Computed values

NbGdO₄ (space group I4₁/a, No. 88), temperature: 300, grain: 20 | Boltzmann equation in PET-OMat, on a structure that the potential relaxed and DFT didn't | average lattice thermal conductivity at 300 K for a grain size of 20 nm (BTE, machine-learning potential) 2.30 W/mK
ZnF2 (space group Pbcn), temperature: 300, grain: 20 | Boltzmann equation in PET-MAD, on a structure that the potential relaxed and DFT didn't | average lattice thermal conductivity at 300 K for a grain size of 20 nm (BTE, machine-learning potential) 3.14 W/mK
ordered In₀.₅Al₀.₅Sb (space group R3m, No. 160), temperature: 300, grain: 20 | Boltzmann equation in PET-MAD, on a structure that the potential relaxed and DFT didn't | average lattice thermal conductivity at 300 K for a grain size of 20 nm (BTE, machine-learning potential) 2.72 W/mK
Ga₃CdAs₃Se (space group Pmm2, No. 25), temperature: 300, grain: 20 | Boltzmann equation in PET-MAD, on a structure that the potential relaxed and DFT didn't | average lattice thermal conductivity at 300 K for a grain size of 20 nm (BTE, machine-learning potential) 2.197 W/mK
ZnGaAsS (space group R3m), temperature: 300, grain: 20 | Boltzmann equation in PET-MAD, on a structure that the potential relaxed and DFT didn't | average lattice thermal conductivity at 300 K for a grain size of 20 nm (BTE, machine-learning potential) 3.80 W/mK
Al₂Mg₂CaN₄ (space group P1, No. 1), temperature: 300, grain: 20 | Boltzmann equation in PET-MAD, on a structure that the potential relaxed and DFT didn't | average lattice thermal conductivity at 300 K for a grain size of 20 nm (BTE, machine-learning potential) 2.86 W/mK
Ga₂SiO₅ (space group I4₁/amd, No. 141), temperature: 300, grain: 20 | Boltzmann equation in PET-MAD, on a structure that the potential relaxed and DFT didn't | average lattice thermal conductivity at 300 K for a grain size of 20 nm (BTE, machine-learning potential) 5.46 W/mK
Al₂Zn₃P₂S₃ (space group C2, No. 5), temperature: 300, grain: 20 | Boltzmann equation in PET-MAD, on a structure that the potential relaxed and DFT didn't | average lattice thermal conductivity at 300 K for a grain size of 20 nm (BTE, machine-learning potential) 2.09 W/mK
Lu₂CaO₄ (space group Pnma, No. 62), temperature: 300, grain: 20 | Boltzmann equation in PET-MAD, on a structure that the potential relaxed and DFT didn't | average lattice thermal conductivity at 300 K for a grain size of 20 nm (BTE, machine-learning potential) 1.95 W/mK
Ga₂ZnO₄ (space group Fd3̄m, No. 227), temperature: 300, grain: 20 | Boltzmann equation in PET-MAD, on a structure that the potential relaxed and DFT didn't | average lattice thermal conductivity at 300 K for a grain size of 20 nm (BTE, machine-learning potential) 5.15 W/mK
α-Ga4GeO8 (space group C2/m), temperature: 300, grain: 20 | Boltzmann equation in PET-MAD, on a structure that the potential relaxed and DFT didn't | average lattice thermal conductivity at 300 K for a grain size of 20 nm (BTE, machine-learning potential) 5.45 W/mK